hydroxylated m-ZrO2(-111) surface (4.5 bridging OH/nm²), tricarbonyl(trimethylenemethane)ruthenium adsorbed on a full inhibitor layer of ethanol (bound by EtOH + OH* → C2H5O* + H2O; 4.5 per nm²), 1.33 nm² periodic slab model by transition-state theory on HSE06-D3(BJ)//r²SCAN+rVV10 (remark: not checked against measurements; with estimated vibrations) -> Arrhenius parameter Ea of molecular desorption at 250 °C 0.53 eV, log10 of the first-order rate constant for molecular desorption in s⁻¹ at 150 °C 11.5, log10 of the first-order rate constant for molecular desorption in s⁻¹ at 250 °C 12.7
hydroxylated (-111) surface of monoclinic HfO2 with terminal and bridging OH coverages of 2.3 and 2.3 nm⁻², respectively, Mo(CO)6 adsorbed, 1.31 nm² periodic slab model by transition-state theory on ωB97M-V//r²SCAN+rVV10 (remark: not checked against measurements) -> Arrhenius parameter Ea of molecular desorption at 250 °C 0.84 eV, log10 of the first-order rate constant for molecular desorption in s⁻¹ at 150 °C 7.5, log10 of the first-order rate constant for molecular desorption in s⁻¹ at 250 °C 9.4, log10 of the first-order rate constant for molecular desorption in s⁻¹ at 350 °C 10.7, log10 of the first-order rate constant for molecular desorption in s⁻¹ at 450 °C 11.6
clean TiN (100) facet, reaction NiCp2 → Ni(C5H5)* + C5H5* (NiCp2 = bis(cyclopentadienyl)nickel) at a full inhibitor layer of aniline (bound by aniline → C6H6N* + ½ H2; 4.5 per nm²), less one molecule per cell,, supercell area 1.78 nm², p_gas = 10 Pa by transition-state theory on rev-vdW-DF2//r²SCAN+rVV10 (remark: not checked against measurements; from a constrained structure, not a true saddle; with estimated vibrations) -> base-10 logarithm of the unimolecular rate constant from the adsorbed state in s⁻¹ at 250 °C -22.0
amorphous SiO2 with 4.1 OH per nm², Si(NCO)4 adsorbed on a full inhibitor layer of (dimethylamino)trimethylsilane (bound by SiMe3(NMe2) + H* → SiC3H9* + C2H7N; 2.8 per nm²), 1.45 nm² cell, gas at 10 Pa by transition-state theory on r²SCAN+rVV10 (remark: not checked against measurements; one patch of a glass that a learned potential made; the slab has a lower form; with estimated vibrations) -> lg θeq for molecular adsorption at 250 °C, with no reactions considered -7.0
bare W(110) surface, tetrakis(dimethylamido)hafnium adsorbed on a full inhibitor layer of pinacolborane (bound by HBpin → BC6H12O2* + ½ H2; 2.7 per nm²), 1.48 nm² periodic slab model by r²SCAN+rVV10 -> shortest distance from the molecule's N to an inhibitor's H 2.55 Å, h(Hf) of the precursor above the uppermost heavy atom of the unperturbed layer 2.8 Å, net Bader charge of the adsorbed molecule 0.02 e
bare Cu(100) surface, reaction C5H14NSi* → CH2* + C4H12NSi* at a full inhibitor layer of (dimethylamino)trimethylsilane (bound by SiMe3(NMe2) → SiC5H14N* + ½ H2; 2.0 per nm²), 1.01 nm² periodic slab model by RPBE//r²SCAN+rVV10 (remark: r2SCAN+rVV10 missed its lab check on layers' densities and losses; the products may lie far above their lowest places) -> reaction energy to the adsorbed products 1.21 eV
0.25 ML O(hcp)/Ru(0001) in the (2×2) phase, tetrakis(dimethylamido)hafnium adsorbed on a full inhibitor layer of (dimethylamino)trimethylsilane (bound by SiMe3(NMe2) → SiC3H9* + C2H6N*; 1.1 per nm²), less one molecule per cell,, supercell area 1.76 nm², p_gas = 10 Pa by transition-state theory on r²SCAN+rVV10 (remark: not checked against measurements; with estimated vibrations) -> lg θeq for molecular adsorption at 250 °C, with no reactions considered 0.0
amorphous MoO3 with 4.1 OH per nm² (a model of molybdenum's native oxide), reaction O-H* + Ru(tmm)(CO)3 → O-Ru(CO)3(tmm·H)* (Ru(tmm)(CO)3 = tricarbonyl(trimethylenemethane)ruthenium) at a full inhibitor layer of aniline (bound by aniline + OH* → C6H6N* + H2O; 2.7 per nm²), 1.46 nm² cell by HSE06-D3(BJ)//r²SCAN+rVV10 (remark: not checked against measurements; a structure isn't fully relaxed; a surface atom is drawn up, over an unknown barrier; one patch of a glass that a learned potential made) -> ΔE, separated reactants → adsorbed products 0.10 eV
amorphous Si3N4 with 4.3 NH2 and 4.3 NH per nm², carrying the product of Ru(PhEt)(Et-chd) → Ru(PhEt)* + Et-chd, reaction Ru(PhEt)* + H2 → Ru(PhEt)(H2) (which leaves the surface, with the co-reactant's H-H bond parted), supercell area 1.16 nm², p_gas = 10 Pa by transition-state theory on optB88-vdW//r²SCAN+rVV10 (remark: not checked against measurements; a higher saddle may lie on the way; a lower path may exist; a spin crossing wasn't calculated; an upper limit; includes a rearrangement of the surface; its edge-sharing tetrahedra may be unusually reactive; its electronic state is in doubt; one patch of a glass that a learned potential made; the precursor's own reaction is doubtful; the reference surface relaxed to a lower form; the slab has a lower form; the surface rearranged as it relaxed) -> Arrhenius activation energy referenced to the adsorbed state at 250 °C 0.33 eV, base-10 logarithm of the unimolecular rate constant from the adsorbed state in s⁻¹ at 250 °C 7.6
Si0.5Ge0.5(100)-2×1 surface with one hydrogen atom bonded to each end of every dimer, RuO4 adsorbed, supercell area 1.22 nm², p_gas = 10 Pa by transition-state theory on optB88-vdW//r²SCAN+rVV10 (remark: not checked against measurements; a lower, reacted state exists; one random arrangement of the alloy) -> lg θeq for molecular adsorption at 250 °C, with no reactions considered -6.9